Q: What does scalar-relativistic CCSD(T) give for the niobium–bismuth neutral-atom pair in isolation (head-on approach along the lowest potential curve found, at the stated c.m. energy) (remark: not checked against measurements; lacks spin-orbit coupling, which matters here; less sure, as one determinant describes the pair poorly)?
A: The closest-approach distance at 30 eV is 1.578 Å.

Q: What does r2SCAN+rVV10 give for a free-standing Hf0.5Zr0.5O2 slab (parent phase: polar orthorhombic Pca21, orientation: (100), cation layers: 6) (P ∥ c, alternating Hf/Zr planes, 1 NH3(ads)/26 Å² on each face) (remark: not checked against measurements)?
A: The average net cation charge from Bader analysis in cation layer 1, counted from the face with positive bound charge is 2.61 e, the average net cation charge from Bader analysis in cation layer 2, counted from the face with positive bound charge is 2.67 e, the average net cation charge from Bader analysis in cation layer 3, counted from the face with positive bound charge is 2.67 e, the average net cation charge from Bader analysis in cation layer 4, counted from the face with positive bound charge is 2.67 e, the average net cation charge from Bader analysis in cation layer 5, counted from the face with positive bound charge is 2.66 e and the average net cation charge from Bader analysis in cation layer 6, counted from the face with positive bound charge is 2.62 e.

Q: What does ωB97M-V/C-PCM//B3LYP-D4 give for the cleavage of the Ge–O bond by HBr in water for the Ge(OH)3-OSiH3 cluster model of oxidized SiGe (reactants plus 3 explicit H2O, preformed etchant complex conc. 1 M, associative mechanism) (remark: this method missed its lab check)?
A: The free energy of activation ΔG_act (25 °C, max. rise from reactants or any prior minimum) is 39.0 kJ/mol and the log10 of the per-bond transition state theory rate in s⁻¹ at 25 °C with 1 M preformed etchant complex is 6.0.

Q: What does ωB97M-V//ωB97X-D3(BJ) give for the dissociative attachment process e + SnClI3 → Cl⁻ + SnI3 in the gas phase (remark: not checked against measurements)?
A: The Eth (thermochemical, 0 K) is -0.17 eV.

Q: What does PBEsol ΔSCF on r2SCAN+rVV10 geometries give for a surface Hf atom (bonded to 6 O and H; 1.0 Å below the adsorbate-free surface's top heavy atom) beside reacted SiH4 (split into SiH3 (on Hf and O) and H (on Hf)) on clean monoclinic HfO2(001) surface (adsorbed at a surface density of 0.95 × 10¹⁴ per cm²) (remark: its lab check passed, but had no case like this; the surface is metastable, as it has a lower form; its calibration, in a metal, may not carry over; other products may be lower; less sure for a transition metal in a compound)?
A: The Hf 4f7/2 XPS peak position on a binding-energy scale zeroed at the adsorbate-free surface's vacuum level and calibrated with one measured line is 21.56 eV.

Q: What does r2SCAN give for a Ga atom (bonded to 4 O; 3.83 Å from the defect) at an O vacancy holding one H (charge -1; as H on metal; the missing O was bonded to 3 Ga; nearest metals Ga at 1.7 Å, Ga at 1.9 Å, Ga at 2.3 Å, Ga at 3.4 Å and Ga at 3.6 Å) in amorphous Ga2O3 (remark: not checked against measurements; a learned potential made the glass; metals trap two of the electrons, and in HSE06 such forms are almost never as stable as charge +1; without the cell's charged background, about 0.2 eV higher per unit of positive charge; with the core hole its sign may differ)?
A: The initial-state Ga 1s core-level shift (CLS) from the mean Ga binding energy in the defect-free film is 0.16 eV and the change in the atom's initial-state Ga 1s binding energy on introducing the defect is 0.26 eV.

Q: What does r2SCAN+rVV10 give for one triplet O2 molecule in amorphous Si28B6P4O75 (BPSG, 3 B : 2 P : 14 Si) (at one cell's bottleneck, in a ring of 5 Si, 1 B, 1 P and 7 O atoms, centred 2.21 Å from the nearest atom of the undisturbed glass, closest contact O to B 2.46 Å, at the transition state) (remark: the glass is a bond-switching model; the search can miss sites where the gas takes an electron or reacts)?
A: The QTAIM charge of the molecule is -0.03 e, the integrated spin density on the molecule divided by the free-molecule value is 0.98, the molecular bond length d is 1.225 Å, the Δr_max of the host atoms is 0.44 Å and the glass strain energy is 0.23 eV.

Q: What does HSE06 ΔSCF on r2SCAN+rVV10 geometries give for a B atom (in BCl3HHfO2; bonded to 2 O, and to O of the surface) of the adsorbed product of the step B-O-H* + HfCl4 → B-O-HfCl3* + HCl (earlier: BCl3 binds at O-H and loses Cl as HCl, then H2O replaces the grafted group's Cl with OH, releasing HCl (twice)) on α-cristobalite SiO2(101) surface with 4.9 single silanol groups per nm² (adsorbed at a surface density of 0.61 × 10¹⁴ per cm²) (remark: its lab check passed, but had no case like this; the product may have lower forms)?
A: The B 1s XPS peak position on a binding-energy scale zeroed at the adsorbate-free surface's vacuum level and calibrated with one measured line is 198.78 eV.